Task: estimate the PET-OMAD-S+D3(BJ) (machine-learned potential) result for Sn₃SeS₅ (R3).
Answer: ΔEf -0.55 eV atom⁻¹

Q: What does PBE give for SnHfSi₂O₈ (Imm2)?
A: The ΔEf is -2.41 eV atom⁻¹.